First-principles data

Within PET-OMat-S (machine-learned potential), neutral V_Hf in Rh2HfLa (P4/mmm, #123) (32-atom supercell, referenced to the pure elements) is found to have a formation energy of 3.55 eV.

Within BEEF-vdW, neutral V_Ca (site 1 of 2) in MgCa4Se5 (R-3m, #166) (30-atom supercell, referenced to the pure elements) (remark: doubtful: it includes the strain energy of another functional's geometry) is found to have a formation energy of 6.35 eV.

Neutral Mg_Cu in Cu6MgO8 (Fm-3m, #225) (30-atom supercell, referenced to the pure elements) was studied in LDA (remark: doubtful: it includes the strain energy of another functional's geometry), where its formation energy equals -2.97 eV.

Neutral V_Cu (site 1 of 3) in Sn3GaCu4Sr2 (P-4m2, #115) (30-atom supercell, referenced to the pure elements) was studied in r2SCAN+SOC, where its formation energy equals 0.53 eV.